| Crystal | Method | Remark | Result |
|---|---|---|---|
| VIr contact to AlN (000-1) | r2SCAN with HSE06 band edges | this method failed its lab check | Schottky barrier to the conduction band 1.96 eV; Schottky barrier to the valence band 3.64 eV |
| WNi4 contact to Ge (100) | r2SCAN with HSE06 band edges | this method failed its lab check | Schottky barrier to the conduction band 0.59 eV; Schottky barrier to the valence band 0.06 eV |
| P-3m1 Ag2F(10-10) on I-42d CaGeN2(101) | r2SCAN+rVV10 with HSE06 band edges | this method failed a lab check: a barrier's change between two metals on one substrate | Schottky barrier to the conduction band 3.38 eV; Schottky barrier to the valence band 0.63 eV |
| film of a-Nb0.9Ga0.1O2.4 on 4H-SiC | r2SCAN with hybrid band edges | a learned potential made the glass; this method failed a lab check: barrier for electrons | electron injection barrier -0.182 eV |
| film of a-Al0.7Si0.3O0.37N0.86 on GaN | r2SCAN with hybrid band edges | a learned potential made the glass; this method failed a lab check: barrier for electrons | electron injection barrier 1.612 eV |
| monolayer HfS2 on PtTe2 | r2SCAN+rVV10 with HSE06 band edges | this method failed a lab check: a barrier's change between two contacts, against spectra | Schottky barrier to the conduction band 0.247 eV; Schottky barrier to the valence band 1.806 eV |
| I4/mcm CuAl2(211) on Ibam Ba2ZnSb2(011) | r2SCAN+rVV10 with HSE06 band edges | this method failed a lab check: a barrier's change between two metals on one substrate | Schottky barrier to the conduction band 0.61 eV; Schottky barrier to the valence band 0.00 eV |
| NiSi2 on Si(110), with segregated Ge | r2SCAN with HSE06 band edges | this method failed its lab check | Schottky barrier to the conduction band 0.45 eV; Schottky barrier to the valence band 0.67 eV |
| TaN (10-10) (P-6m2)/ZnGeAs2 (100) (I-42d) contact | r2SCAN+rVV10 with HSE06 band edges | this method failed a lab check: a barrier's change between two metals on one substrate | Schottky barrier to the conduction band 1.11 eV; Schottky barrier to the valence band -0.09 eV |
| HfH2 contact to β-Ga2O3 (100) | r2SCAN with HSE06 band edges | this method failed its lab check | Schottky barrier to the conduction band -0.03 eV; Schottky barrier to the valence band 4.22 eV |
| TaN (100) (Fm-3m)/BPO4 (100) (I-4) contact | r2SCAN+rVV10 with HSE06 band edges | this method failed a lab check: a barrier's change between two metals on one substrate | Schottky barrier to the conduction band 2.92 eV; Schottky barrier to the valence band 6.72 eV |
| Co2MnSi (110) (Fm-3m)/CrN (100) (Fm-3m) contact | r2SCAN+rVV10 with HSE06 band edges | this method failed a lab check: a barrier's change between two metals on one substrate | Schottky barrier to the conduction band 0.53 eV; Schottky barrier to the valence band 1.09 eV |
| Im-3m Mo(100) on Pnma Mg2SiO4(010) | r2SCAN+rVV10 with HSE06 band edges | this method failed a lab check: a barrier's change between two metals on one substrate | Schottky barrier to the conduction band 2.04 eV; Schottky barrier to the valence band 4.74 eV |
| CuAl2 contact to AlN (10-10) | r2SCAN with HSE06 band edges | this method failed its lab check | Schottky barrier to the conduction band 2.61 eV; Schottky barrier to the valence band 3.00 eV |
| MoN on GaP(110) | r2SCAN with HSE06 band edges | this method failed a lab check: a barrier's change between two contacts on one III–V crystal; this method failed a lab check: a barrier's change between two nitrides or other such compounds on Si or Ge | Schottky barrier to the conduction band 1.15 eV; Schottky barrier to the valence band 1.09 eV |
| LaPt2 (110) (Fd-3m)/LaAlO3 (10-14) (R-3c) contact | r2SCAN+rVV10 with HSE06 band edges | this method failed a lab check: a barrier's change between two metals on one substrate | Schottky barrier to the conduction band 2.39 eV; Schottky barrier to the valence band 2.86 eV |